Computed values

formula, system, method, "Seebeck coefficient without doping at 300 K, with scattering in proportion to the density of states [μV/K]"
rock salt LaP, temperature: 300, scattering in proportion to the density of states in PBEsol with spin-orbit coupling, -49